Computed values

- a-InGaZnO₄ at a low density of 5.24 g/cm³, O atom (bonded to 1 In, 1 Ga and 1 Zn; 3.10 Å from the defect) at interstitial H (charge +1; as a hydroxyl; nearest metals In at 2.6 Å, In at 2.7 Å, In at 2.7 Å, Zn at 2.7 Å and Zn at 3.6 Å): LAK on r2SCAN geometries (remark: such values missed their lab check; a learned potential made the glass) ¹⁷O C_Q 4.00 MHz